First-principles data

Ni3Si4 [C2/m] | revTPSS | computed band gap: 0.0 eV
AgBi3O4Br2 [Amm2], (110) surface, 5.9 Å film | HSE12 | computed band gap: 3.5 eV
Y2Pt6P [R-3m], (10-11) surface, 14.0 Å film | HSE06 hybrid DFT | computed band gap: 0.0 eV
Sr6PtBi2 [P-62m] | r2SCAN+SOC | computed band gap: 0.0 eV